rSCAN gives a nanosheet of BeCl2 (beryllium chloride) (P-3m1) (thickness of 2 layers) an electron affinity χ of 1.57 eV.
PBEsol predicts that a thin (110)-oriented layer of CuZnO2 (copper zinc oxide) (~8 Å slab cut parallel to {110} of the tetragonal parent structure, with Ge occupying the outermost Cu sites) has an electron affinity χ of 4.82 eV.
WC predicts that a nanosheet of Mo3SeS5 (remark: doubtful) has an electron affinity χ of 4.35 eV.
r²SCAN predicts that the (110) surface of CaBrCl (P2/m) (14.2 Å film) has an electron affinity χ of 2.06 eV.